Al₂BIn₂P₅ (space group Cm, no. 8) / GFN1-xTB (tight binding) (remark: without LO-TO splitting) / top zone-centre optical mode 603 cm-1
Ba4Pd4Li3CdZn4 (space group R3m) / PET-OMat-S (machine-learned potential) (remark: without LO-TO splitting) / top zone-centre optical mode 315 cm-1
Na2InGaSe4 (space group I-4) / GGA-PBEsol (remark: without LO-TO splitting) / top zone-centre optical mode 249 cm-1
KPN5O2 (space group P21/c) / GGA-PBEsol (remark: without LO-TO splitting) / top zone-centre optical mode 1541 cm-1
Ag₂Mn₃ (space group I4/mmm, no. 139) / GGA-PBEsol (remark: doubtful; without LO-TO splitting) / top zone-centre optical mode 230 cm-1
AsCo₂MgP (space group I4mm, no. 107) / MACE-MPA-0 (machine-learned potential) (remark: without LO-TO splitting) / top zone-centre optical mode 369 cm-1
B₄CCl₆O (space group R3m, no. 160) / MACE-MPA-0+D3(BJ) (machine-learned potential) (remark: doubtful: it relaxed to a cell whose proportions differ from the given one's by over 8%; without LO-TO splitting) / top zone-centre optical mode 2123 cm-1
monoclinic benzene (C₆H₆) / HSE06+D3 (remark: without LO-TO splitting) / top zone-centre optical mode 3213 cm-1